First-principles data

* Na₂FeGeS₄ in No. 82: r2SCAN meta-GGA energy above hull 17 meV/atom, cohesive energy 3.69 eV/atom, density 2.73 g/cm³
* K₃Sb₇O₉S₃ in No. 173, 121Sb Mössbauer resonance: r2SCAN meta-GGA mean isomer shift against InSb -3.07 mm/s
* RbAgB₂Br₈ in No. 148: r2SCAN+rVV10 mean electron effective mass 0.53 electron masses
* Ca2Pt6Si3 in P-62m: r2SCAN meta-GGA interband ε2 (3 eV) 14, interband ε2 (5 eV) 4.6
* Zr₄MoC₅ in No. 166: r2SCAN meta-GGA (remark: metallic, and in good metals electrons carry most of the heat) bulk over shear modulus 1.41, longitudinal sound speed 8.40 km/s, transverse sound speed 5.07 km/s, mean sound speed 5.61 km/s, Debye temperature 721 K, minimum lattice thermal conductivity 1.9 W/(m K)
* Ti4AlC2P in P-6m2: r2SCAN meta-GGA unscreened plasma energy of free electrons 3.90 eV, least unscreened plasma energy over polarisations 2.60 eV, lowest plasmon 17.13 eV, sunlight absorbed by an opaque piece 49 %, daylight through a 10 nm film 27 %, width of hyperbolic range 0.00 eV
* LaIn₃Se₆ in No. 11: HSE06 hybrid DFT calculated band gap 1.00 eV
* Sr₂(AsO₄)Br in No. 57: r2SCAN meta-GGA energy above hull 0.0 meV/atom, cohesive energy 4.94 eV/atom, density 4.60 g/cm³
* Sc2Cu7 in R-3m: r2SCAN meta-GGA elastic constant (C11) 197 GPa, elastic constant (C12) 97.4 GPa, elastic constant (C13) 87.6 GPa, elastic constant (C33) 217 GPa, elastic constant (C44) 44.2 GPa, elastic constant (C14) 3.4 GPa
* Co₈Rh₂Pt in No. 12: r2SCAN meta-GGA magnetisation 1.57 T, spin polarisation at Fermi level -67 %
* SrAu₂As₄ in No. 70: r2SCAN+rVV10 quadrupole coupling size (As) 137 MHz, highest NQR line (As) 70.7 MHz
* Ba6BiAs2P in P21/c: r2SCAN+rVV10 volume 42.9 Å³ per atom
* BaMg2IrIn in P4/mmm: r2SCAN meta-GGA electrons per atom (filled shells, Ba 5p) 6.0, band centre from the Fermi level (filled shells, Ba 5p) -14.42 eV, electrons per atom (filled shells, Ir 5d) 8.6, band centre from the Fermi level (filled shells, Ir 5d) -2.55 eV, electrons per atom (filled shells, In 5s) 1.5, band centre from the Fermi level (filled shells, In 5s) -5.66 eV
* C₁₄H₁₈Br₂N₂ in No. 1: r2SCAN + spin-orbit coupling valence spin splitting 85 meV, conduction spin splitting 0.00 meV
* Ni2AuSe4 in P-1: r2SCAN meta-GGA shear modulus 10.6 GPa, Young's modulus 28.7 GPa, Poisson ratio 0.35, density 6.85 g/cm³, hydrostatic bulk modulus 12.8 GPa, universal anisotropy index 15
* Eu2YTaO7 in Cmcm: r2SCAN meta-GGA hole mass (along a) 3.3 m_e, hole mass (along b) 4.2 m_e, hole mass (along c) 4.4 m_e